DFT results

| formula | symmetry | method | DMC cohesive energy [eV/atom] | measured |
|---|---|---|---|---|
| Ca2FP | R-3m | diffusion Monte Carlo on cohesion (with LDA's fixed nodes) | 4.15 | - |
| AlN3SiSr | Cc | diffusion Monte Carlo on cohesion (with LDA's fixed nodes) | 5.546 | - |
| YAlTeO6 | P-31c | diffusion Monte Carlo on cohesion (with LDA's fixed nodes) | 5.48 | - |
| rock-salt BaTe | - | diffusion Monte Carlo on cohesion (with LDA's fixed nodes) | 4.30 | cohesive energy 707 kJ/mol (heats of formation) |